Q: What does DFT-r2SCAN give for H_i in a-In-Ga-Zn-O (In:Ga:Zn = 1:2:1) (q = -1, d(H–Ga) = 1.63 Å, d(H–In) = 2.02 Å, d_min(H···O) = 2.73 Å) (remark: a learned potential made the glass; this method's wavenumbers just missed their lab check)?
A: The highest harmonic wavenumber of H is 1753 cm-1 and the Bader charge of H is -0.47 e.

Q: What does DFT-r2SCAN give for interstitial H in amorphous InGaZnO4 (cooled at 270 K/ps) (charge -1, with H bonded to Zn at 1.67 Å, In at 1.84 Å, and 2.54 Å from the nearest O) (remark: a learned potential made the glass; this method's wavenumbers just missed their lab check)?
A: The highest harmonic wavenumber of H is 1696 cm-1 and the Bader charge of H is -0.42 e.

Q: What does DFT-r2SCAN give for an O vacancy holding one H in amorphous Ga-Zn oxide (Ga:Zn = 5:1) (two H–Ga bonds (1.58 Å, 2.13 Å), first O neighbour of H at 2.35 Å, defect in the +1 charge state) (remark: a learned potential made the glass; this method's wavenumbers just missed their lab check)?
A: The highest harmonic wavenumber of H is 1863 cm-1 and the Bader charge of H is -0.47 e.

Q: What does DFT-r2SCAN give for an O vacancy holding one H in amorphous In-Si oxide (In:Si = 5:1) (two H–In bonds (1.76 Å, 2.29 Å), first O neighbour of H at 2.44 Å, defect in the +1 charge state) (remark: a learned potential made the glass; this method's wavenumbers just missed their lab check)?
A: The highest harmonic wavenumber of H is 1624 cm-1 and the Bader charge of H is -0.40 e.

Q: What does DFT-r2SCAN give for interstitial H in non-crystalline In-Zn oxide of metal ratio In:Zn = 1:2 (q = -1, d(H–Zn) = 1.65 Å, d(H–In) = 1.86 Å, d_min(H···O) = 2.59 Å) (remark: a learned potential made the glass; this method's wavenumbers just missed their lab check)?
A: The highest harmonic wavenumber of H is 1562 cm-1 and the Bader charge of H is -0.42 e.

Q: What does DFT-r2SCAN give for an O vacancy holding one H in amorphous In-Ga oxide (In:Ga = 2:1) (two H–In bonds (1.79 Å, 1.84 Å), first O neighbour of H at 2.24 Å, defect in the -1 charge state) (remark: a learned potential made the glass; this method's wavenumbers just missed their lab check)?
A: The highest harmonic wavenumber of H is 1692 cm-1 and the Bader charge of H is -0.42 e.

Task: estimate the DFT-r2SCAN result for interstitial H in non-crystalline In-Zn oxide of metal ratio In:Zn = 2:1 (two H–Zn bonds (1.59 Å, 2.25 Å), first O neighbour of H at 2.67 Å, defect in the -1 charge state) (remark: a learned potential made the glass; this method's wavenumbers just missed their lab check).
Answer: highest harmonic wavenumber of H 1632 cm-1 and Bader charge of H -0.43 e

Q: What does DFT-r2SCAN give for an O vacancy holding one H in amorphous In-Ga oxide (In:Ga = 3:1) (two H–In bonds (1.92 Å, 2.02 Å), first O neighbour of H at 2.69 Å, defect in the +1 charge state) (remark: a learned potential made the glass; this method's wavenumbers just missed their lab check)?
A: The highest harmonic wavenumber of H is 1236 cm-1 and the Bader charge of H is -0.45 e.

Task: estimate the DFT-r2SCAN result for an O vacancy holding one H in amorphous Ga-Zn oxide (Ga:Zn = 1:1) (q = +1, d(H–Ga) = 1.59 Å, d(H–Zn) = 2.17 Å, d_min(H···O) = 2.80 Å) (remark: a learned potential made the glass; this method's wavenumbers just missed their lab check).
Answer: highest harmonic wavenumber of H 1770 cm-1 and Bader charge of H -0.44 e

Q: What does DFT-r2SCAN give for interstitial H in amorphous In-Zn oxide (In:Zn = 1:1) (charge -1, with H bonded to Zn at 1.70 Å, Zn at 1.71 Å, Zn at 2.13 Å, and 2.60 Å from the nearest O) (remark: a learned potential made the glass; this method's wavenumbers just missed their lab check)?
A: The highest harmonic wavenumber of H is 1340 cm-1 and the Bader charge of H is -0.44 e.

Task: estimate the DFT-r2SCAN result for interstitial H in amorphous In-Ga-Zn oxide (In:Ga:Zn = 1:3:2) (charge -1, with H bonded to Ga at 1.83 Å, In at 2.10 Å, and 2.35 Å from the nearest O) (remark: a learned potential made the glass; this method's wavenumbers just missed their lab check).
Answer: highest harmonic wavenumber of H 1191 cm-1 and Bader charge of H -0.52 e

Task: estimate the DFT-r2SCAN result for interstitial H in non-crystalline In-Ga oxide of metal ratio In:Ga = 1:2 (two H–Ga bonds (1.53 Å, 2.08 Å), first O neighbour of H at 2.26 Å, defect in the -1 charge state) (remark: a learned potential made the glass; this method's wavenumbers just missed their lab check).
Answer: highest harmonic wavenumber of H 2068 cm-1 and Bader charge of H -0.43 e

Task: estimate the DFT-r2SCAN result for V_O containing one H in amorphous In_1Ga_3Zn_6O_x (two H–Zn bonds (1.64 Å, 1.75 Å), first O neighbour of H at 2.68 Å, defect in the +1 charge state) (remark: a learned potential made the glass; this method's wavenumbers just missed their lab check).
Answer: highest harmonic wavenumber of H 1477 cm-1 and Bader charge of H -0.42 e

Q: What does DFT-r2SCAN give for an O vacancy holding one H in amorphous In-Zn oxide (In:Zn = 1:3) (two H–Zn bonds (1.62 Å, 1.75 Å), first O neighbour of H at 2.51 Å, defect in the -1 charge state) (remark: a learned potential made the glass; this method's wavenumbers just missed their lab check)?
A: The highest harmonic wavenumber of H is 1624 cm-1 and the Bader charge of H is -0.45 e.

Task: estimate the DFT-r2SCAN result for V_O containing one H in amorphous In_4Ga_1Zn_1O_x (two H–In bonds (1.80 Å, 2.29 Å), first O neighbour of H at 2.74 Å, defect in the -1 charge state) (remark: a learned potential made the glass; this method's wavenumbers just missed their lab check).
Answer: highest harmonic wavenumber of H 1417 cm-1 and Bader charge of H -0.44 e

Q: What does DFT-r2SCAN give for hydrogen-occupied oxygen vacancy (one H) in amorphous Ga2O3 (two H–Ga bonds (1.58 Å, 1.81 Å), first O neighbour of H at 2.23 Å, defect in the +1 charge state) (remark: a learned potential made the glass; this method's wavenumbers just missed their lab check)?
A: The highest harmonic wavenumber of H is 1979 cm-1 and the Bader charge of H is -0.46 e.